First-principles data

[r2SCAN] Mg2CuAg5 intermetallic (Pbam): bulk resistivity times mean free path along the axis where the product is largest = 9.54 ×10⁻¹⁶ Ω m²
[r2SCAN] zirconium nickel silicide Zr2Ni3Si (R-3m): Zr 4d electron count per atom (filled states) = 3.2, normalized first moment of the occupied Zr 4d projected density of states about EF = -2.58 eV, Ni 3d electron count per atom (filled states) = 8.8, normalized first moment of the occupied Ni 3d projected density of states about EF = -2.50 eV, Si 3p electron count per atom (filled states) = 3.1, normalized first moment of the occupied Si 3p projected density of states about EF = -4.19 eV
[r2SCAN] Gd7Pt3 (P63mc): gadolinium 5d density of states at the Fermi energy per eV per gadolinium atom = 0.62, gadolinium 4f density of states at the Fermi energy per eV per gadolinium atom = 0.029, platinum 5d density of states at the Fermi energy per eV per platinum atom = 0.082
[r2SCAN] La2AgAu3Sn4 intermetallic (P-4m2): interband ε2 at 3 eV = 13, interband ε2 at 5 eV = 6.9
[r2SCAN] Ca3Ag9In2 (Immm): Re εr at 633 nm wavelength = -17, imaginary part of the dielectric function at 633 nm = 10
[r²SCAN with spin–orbit coupling] CaCuSbTe3 (P21/m): VB spin splitting = 0.00 meV, VB spin-splitting coefficient α = 0.00 eV Å, conduction-band spin splitting = 0.00 meV, CB spin-splitting coefficient α = 0.00 eV Å
[r²SCAN+rVV10] C10H8CdN2O2S2 (P21/c): 46 component of the elastic stiffness tensor in Voigt notation = -0.5 GPa
[r2SCAN] Pd2CuZn3 intermetallic (P4/mmm): average Bader charge of Pd = -0.48 e, average Bader charge of Cu = -0.17 e, average Bader charge of Zn = 0.38 e
[r2SCAN] magnesium cadmium oxide MgCd4O5 (I4/m): average Bader volume of Mg = 5.0 Å3, average Bader volume of Cd = 13.7 Å3, average Bader volume of O = 12.8 Å3
[r²SCAN+rVV10 shifted to the HSE06 gap] C17H16N2O5 (Cc): n∞ = 1.75, high-frequency dielectric constant ε∞ = 3.05, index of refraction at 589 nm = 1.80, long-wavelength refractive-index anisotropy = 0.227, birefringence Δn at 589 nm = 0.265, direct absorption onset at α = 1 μm⁻¹ = 2.50 eV
[r2SCAN] cesium calcium fluoride Cs3Ca2F7 (I4/mmm): band gap pressure coefficient = 129 meV/GPa, calculated bandgap volume deformation potential αV = -5.54 eV, calculated rate of change of the minimum vertical gap with the natural logarithm of volume = -5.79 eV, bulk modulus B = 43.0 GPa
[r2SCAN] Ti2V3Mo4 intermetallic (P-3m1): unscreened intraband plasma energy = 4.64 eV, ħω of the lowest plasmon = 11.04 eV, Q_LSP (−ε′/ε″) at 633 nm = 0.04, solar-weighted absorptance of an optically thick sample = 33 %, luminous transmittance of a 10 nm thick film = 15 %, width of the hyperbolic frequency range = 0.00 eV
[r2SCAN] Sr4AgSn8 intermetallic (Pmm2): electronic DOS at the Fermi energy = 0.52 per eV per atom
[r2SCAN] Cu2AsS4 (I-42m) (remark: metallic, and in good metals electrons carry most of the heat): ratio of bulk modulus to shear modulus = 2.45, P-wave velocity VP = 4.15 km/s, transverse sound velocity = 2.13 km/s, Debye velocity = 2.39 km/s, ΘD = 262 K, minimum lattice thermal conductivity = 0.64 W m-1 K-1
[r²SCAN with spin–orbit coupling] InTeBr (P2_1/c): VB spin splitting = 0.00 meV, VB spin-splitting coefficient α = 0.00 eV Å, conduction-band spin splitting = 0.00 meV, CB spin-splitting coefficient α = 0.00 eV Å
[r²SCAN+U] Mn3OF5 (C2/m): average volume per atom = 12.5 Å³/atom
[r²SCAN+rVV10] calcium zirconium selenide CaZrSe3 (P6_3/mmc): R at λ = 450 nm = 30 %, R at λ = 550 nm = 36 %, R at λ = 633 nm = 33 %, R at λ = 650 nm = 33 %
[r²SCAN shifted to the HSE06 gap] LaCmV2O8 (I-4m2): direct absorption onset at α = 1 μm⁻¹ = 4.59 eV, calculated absorption edge offset above Eg = 0.36 eV, direct absorption onset at α = 10 μm⁻¹ = 5.13 eV, optical absorption coefficient for vertical transitions at a wavelength of 589 nm = 0.00 per μm, maximum theoretical PV efficiency for a 0.5-micrometer-thick absorber (direct absorption only) = 0.0 %
[r2SCAN] Ta9Nb2 intermetallic (C2/m): electronic DOS at the Fermi energy = 1.26 per eV per atom
[r²SCAN+rVV10] barium nickel copper antimonide Ba2NiCuSb2 (P-6m2): unscreened intraband plasma energy = 2.82 eV, minimum unscreened plasma energy over polarizations = 0.22 eV, ħω of the lowest plasmon = 11.16 eV, solar-weighted absorptance of an optically thick sample = 61 %, luminous transmittance of a 10 nm thick film = 44 %, width of the hyperbolic frequency range = 0.27 eV
[r2SCAN] Sc3Pd12Sn intermetallic (P4/mmm): interband ε2 at 3 eV = 13, interband ε2 at 5 eV = 7.2
[r2SCAN] rubidium lithium iridium fluoride Rb2LiIrF6 (Fm-3m): energy offset between the first and second valence bands = 0.00 eV
[r2SCAN] La4Co2Sn5 intermetallic (C2/m): nearest-neighbour Co–Sn distance = 2.61 Å, nearest-neighbour La–Co distance = 3.22 Å, nearest-neighbour La–Sn distance = 3.23 Å
[r2SCAN] AlMn4SiC2 (P-6m2): CIE L* = 78, CIELAB a* (+ red, − green) = 1, CIELAB b* = 4, chroma (C*ab) = 4